Calculated properties

## Ta- and N-doped o-ZrO2 (Pca2₁), Ta on 6.25% of cation sites and N on 3.12% of anion sites, 0 GPa, Zr30Ta2O62N2 quasirandom supercell, single configuration
r2SCAN+rVV10 results
mean Born effective charge on Ta atoms: 6.22 e
mean Born effective charge on Zr atoms: 5.39 e
mean Born effective charge on O atoms: -2.70 e
mean Born effective charge on N atoms: -3.30 e

## Ta- and N-doped o-Hf0.5Zr0.5O2 (Pca2₁), Ta on 3.12% of cation sites and N on 1.56% of anion sites, 0 GPa, Zr16Hf15TaO63N quasirandom supercell, single configuration
r2SCAN+rVV10 results
mean Born effective charge on Ta atoms: 6.12 e
mean Born effective charge on Hf atoms: 5.26 e
mean Born effective charge on Zr atoms: 5.34 e
mean Born effective charge on O atoms: -2.65 e
mean Born effective charge on N atoms: -3.27 e